HSE06 gives the Al_Fe defect in trigonal iron silicide (Fe2Si3) [P-3m1, no. 164] (sublattice concentration 1/18) a ΔE_sub of -0.7 eV.
PET-OMat-S+D3(BJ) (machine-learned potential) gives the Ti_Hf defect in monoclinic HfS3 (hafnium trisulphide) [P21/m, no. 11] (sublattice concentration 1/8) a ΔE_sub of 1.1 eV.
PET-MAD-S 1.6 (machine-learned potential) predicts that the Zr_Y defect in tetragonal yttrium gold oxide (YAuO) [P4/nmm, no. 129] (sublattice concentration 1/8) has a ΔE_sub of 0.7 eV.
OFR2 predicts that the S_O defect (4-fold site) in rhombohedral yttrium uranium oxide (Y6UO12) [R-3, no. 148] (sublattice concentration 1/24) (remark: doubtful: it includes the strain energy of another functional's geometry) has a ΔE_sub of 4.0 eV.
PBEsol gives the Zn_Al defect in rhombohedral Ru2CoCu4Al intermetallic [R3m, no. 160] (sublattice concentration 1/4) a ΔE_sub of 1.0 eV.
r2SCAN+D3(BJ) predicts that the Sn_Se defect (site 2 of 2) in 4H(b)-tantalum(IV) selenide (sublattice concentration 1/24) has a ΔE_sub of 2.7 eV.
SevenNet-0 (machine-learned potential) predicts that the Ga_Al defect (site 6 of 7) in monoclinic InAl7P2As6 [Pm, no. 6] (sublattice concentration 1/14) has a ΔE_sub of 0.2 eV.
r2SCAN gives the Ta_Pd defect in L12 PdCu3 [Pm-3m, no. 221] (sublattice concentration 1/8) a ΔE_sub of 1.4 eV.
r2SCAN gives the Zn_In defect (site 1 of 4) in triclinic indium aluminum arsenide (In2AlAs3) [P1, no. 1] (sublattice concentration 1/12) a ΔE_sub of 0.7 eV.
r2SCAN gives the Mg_W defect in tetragonal tungstia [P4/nmm, no. 129] (sublattice concentration 1/8) (remark: doubtful: two programs disagree under PBEsol) a ΔE_sub of 8.4 eV.
r2SCAN gives the C_S defect in cubic cadmium monosulfide [F-43m, no. 216] (sublattice concentration 1/16) a ΔE_sub of 6.7 eV.
r2SCAN+SOC gives the Al_Sn defect in tetragonal tin mercury selenide (SnHg3Se4) [I-42m, no. 121] (sublattice concentration 1/4) (remark: doubtful: it includes the strain energy of another functional's geometry) a ΔE_sub of -1.2 eV.
PET-OMat-S (machine-learned potential) gives the P_C defect (next to 3 Hf and 3 Ti) in rhombohedral hafnium tungsten titanium carbide (HfWTi2C4) [R-3m, no. 166] (sublattice concentration 1/16) a ΔE_sub of 1.1 eV.
LDA gives the Bi_As defect (site 1 of 3) in orthorhombic calcium manganese nickel arsenide (Ca2MnNi3As4) [C222, no. 21] (sublattice concentration 1/12) (remark: doubtful: it includes the strain energy of another functional's geometry) a ΔE_sub of 1.9 eV.
HSE06 gives the Sb_Sn defect in monoclinic GeSi3C3Sn [Pm, no. 6] (sublattice concentration 1/4) (remark: doubtful: it includes the strain energy of another functional's geometry) a ΔE_sub of 1.4 eV.
PBEsol predicts that Cr substituting for Co in CoSn2 [I4/mcm] (1 in 8) has a ΔE_sub of 0.8 eV.
PBEsol gives Zr substituting for Ni in Ni2GeO4 [Fd-3m] (1 in 8) a ΔE_sub of -5.2 eV.
r2SCAN gives the Au_Zn defect in tetragonal Ca2Ag5Zn2 intermetallic [P4/mmm, no. 123] (sublattice concentration 1/8) a ΔE_sub of -0.5 eV.
vdW-DF2 predicts that W substituting for Mo in CsVMo2O8 [P-3] (1 in 6) (remark: doubtful: it includes the strain energy of another functional's geometry) has a ΔE_sub of -0.7 eV.
MACE-MPA-0 (machine-learned potential) predicts that the Pb_Al defect in tetragonal Pt3Al [P4/mbm, no. 127] (sublattice concentration 1/8) has a ΔE_sub of 2.9 eV.
MACE-MPA-0 (machine-learned potential) predicts that Cu substituting for Ni (site 1 of 2) in Ni2Si [Pnma] (1 in 16) has a ΔE_sub of 0.8 eV.
PET-MAD-S 1.6 (machine-learned potential) predicts that the Hf_Zr defect (14-fold site) in orthorhombic zirconium silicide (Zr5Si3) [Fmmm, no. 69] (sublattice concentration 1/20) has a ΔE_sub of 0.1 eV.
HSE06 predicts that the Sb_P defect in tetragonal Cu3PSe4 (copper selenophosphate) [I-42m, no. 121] (sublattice concentration 1/5) (remark: doubtful: it includes the strain energy of another functional's geometry) has a ΔE_sub of 0.0 eV.
PBEsol gives the Cu_Ag defect in chalcopyrite silver selenogallate (sublattice concentration 1/10) a ΔE_sub of -0.1 eV.